Compound	Symmetry	Theory	Remark	Formation energy from the elements [eV/atom]
ScGa$_3$Al$_2$ intermetallic	P$\bar{3}$m1, #164	DFT-PBEsol	-	-0.29
Rb4MgP2	R-3m	r²SCAN+SOC	-	-0.44
AgCu intermetallic	R$\bar{3}$m, #166	RPA@r²SCAN	-	0.11
MgCdZnS$_3$ (magnesium cadmium zinc sulfide)	R3m, #160	PET-OMAD-S (machine-learned potential)	-	-0.94
RbCdBiF6	P312	TM	doubtful: it includes the strain energy of another functional's geometry	-2.46
ordered Sc$_{0.4}$Al$_{0.6}$N	Imm2, #44	r²SCAN+SOC	-	-1.63
ordered CdS$_{0.25}$Te$_{0.75}$	Pmn2$_1$, #31	vdW-DF-C09	-	-0.38
Li2Al	Cmcm	OFR2	-	-0.17
RbCrSe2	I-4m2	hybrid DFT (HSE06)	-	-0.80
ZrTaSi (zirconium tantalum silicide)	I4/mmm, #139	DFT-PBEsol	-	-0.76
CaMgS2O8	P-3m1	r²SCAN+D3(BJ)	doubtful: it includes the strain energy of another functional's geometry	-2.32
IrPt$_2$Zn intermetallic	P4/mmm, #123	rMS-RPBEl	-	-0.16